First-principles data

Q: What does RPBE//PBE0-D3(BJ) give for the gas-phase reaction Al(CH3)BrCl → AlCl + CH3Br (remark: the same calculation in ωB97M-V missed its lab check on main-group barriers)?
A: The single-step activation enthalpy at 298 K is 366.9 kJ mol⁻¹.

Q: What does CCSD(T)//ωB97X-D3(BJ) give for the gas-phase dissociative electron attachment e⁻ + SnMeBr3 → SnMeBr2⁻ + Br (remark: not checked against measurements)?
A: The thermodynamic energy threshold E_thr at 0 K is -0.02 eV.

Task: estimate the rev-vdW-DF2 result for Bi on N's site in free-standing monolayer h-BN (remark: such values missed their lab check).
Answer: ε(1+/0) − Ev -0.24 eV, position of the +1/0 defect transition level relative to E_vac -6.21 eV, ε(0/1-) − Ev 4.42 eV and position of the 0/-1 defect transition level relative to E_vac -1.55 eV

Task: estimate the optB88-vdW//r2SCAN+rVV10 result for MoCl5 adsorbed on a full inhibitor layer of ethanethiol (bound by EtSH → C2H5S* + ½ H2; 6.1 per nm²), less one molecule per cell, on pristine W(110) (cell footprint 1.48 nm²) (remark: not checked against measurements; the inhibitors move aside, over an unknown barrier).
Answer: E_ads of the molecule (negative = bound) -3.69 eV